Computed values

TiV2CN2 (P-6m2); SevenNet-0 (machine-learned potential); bulk modulus K 261 GPa
InBP2 (P-4m2); PET-OMAD-S (machine-learned potential); bulk modulus K 100 GPa
ordered Si0.5Ge0.25Sn0.25 (Pmm2), biaxially strained by +0.75% in the (001) plane; GGA-PBEsol; bulk modulus K 68 GPa
ordered CuBr0.25Cl0.75 (P-43m); GFN1-xTB (tight binding); bulk modulus K 57 GPa
Mg4AgAu3 (Im-3m); GGA-PBE; bulk modulus K 78 GPa
antifluorite Rb2Se (Fm-3m); GGA-PBEsol; bulk modulus K 15 GPa
chalcopyrite ZnSiAs2 (I-42d); GGA-PBEsol; bulk modulus K 75 GPa
YTiSn (P4/nmm); GGA-PBEsol; bulk modulus K 83 GPa